Simulation summary

We ran PBEsol on ordered Ge0.25Si0.75O2 [Cmmm, #65] (under biaxial strain of +0.5% in the (001) plane) and found that its mean atomic volume is 8.3 Å³ per atom.
When ordered W0.5Mo0.5N [Pmm2, #25] is calculated with PBE, the a-axis length is 2.872 Å, the lattice constant b is 2.881 Å, the lattice parameter c is 4.980 Å, the volumetric mass density is 12.41 g cm⁻³, the average nearest-neighbor distance is 2.179 Å and the shortest Mo–neighbor distance in the first coordination shell is 2.193 Å.
We ran optB86b-vdW on SrCaTi2O6 [P4/mmm] and found that its computed band-gap energy is 1.84 eV.
When CoCu [P63/mmc, #194] ((0001) plane strained biaxially by +1.5%, remaining dimensions unchanged) is calculated with revTPSS, the average DOS within approximately ±0.2 eV of the Fermi level is 0.730 states/eV per atom, the mean Fermi speed is 4.038 10⁵ m/s, the electron spin polarization in an energy window around E_F is -56.21 % and the maximum local spin moment is 1.647 μ_B.
We ran PBEsol on 3C-SiC [F-43m] (+3% uniaxial strain along [110]) and found that its harmonic average of the effective mass of holes over crystal directions is 0.490 m_0, its strain energy per atom is 12.46 meV per atom and its axial stress under uniaxial loading (tensile positive) is 12.64 GPa. As measured, unstrained SiC (3C, F-43m) has a hole mass of 0.45 m_e.
When zinc-blende InAs [F-43m] (-4.5% biaxial strain in the (001) plane) is calculated with MACE-MPA-0 (machine-learned potential), the strain energy per atom is 21.74 meV per atom and the average in-plane stress (σ_xx + σ_yy)/2 (tensile > 0) is -2.679 GPa.
When MnSbO3 [C2/m, #12] is calculated with PBE+U, the mean atomic volume is 12.8 Å³ per atom.
When Sn2BiTaO6 [R-3] is calculated with PBE (remark: without LO-TO splitting), the ω_max(Γ) is 721 1/cm.
We ran PET-OMAD-S (machine-learned potential) on Ga2BAl3N6 [P31m, #157] (under biaxial strain of -2% in the (0001) plane) and found that its strain energy per atom is 12.76 meV per atom and its average in-plane stress (σ_xx + σ_yy)/2 (tensile > 0) is -10.75 GPa.
We ran PBEsol on Nb2Se5 [I4/mmm, #139] (at a pressure of 4 GPa) and found that its average DOS within approximately ±0.2 eV of the Fermi level is 0.467 states/eV per atom.
We ran MACE-MPA-0 (machine-learned potential) on SnSi3CGe3 [Cm, #8] and found that its mean atomic volume is 19.7 Å³ per atom.
We ran PBE on FeNiO2 [C2/m] and found that its mean atomic volume is 9.6 Å³ per atom.
When ordered Sc0.75In0.25N [R-3m, #166] (under biaxial strain of -3% in the (0001) plane) is calculated with LAK, the harmonic average of the effective mass of holes over crystal directions is 0.418 m_0.
When HfTiMoN3 [I4mm, #107] is calculated with MACE-MPA-0 (machine-learned potential), the formation energy per atom is -1.30 eV atom⁻¹.
When ordered ScGa0.5Al0.5O3 [R3, #146] is calculated with SevenNet-l3i5 (machine-learned potential) (remark: without LO-TO splitting), the ω_max(Γ) is 654 1/cm.
We ran HSE06@PBE on Zr2SiGeO8 [Pmmm] (-1% biaxial strain in the (010) plane) and found that its computed minimum direct band gap is 3.470 eV.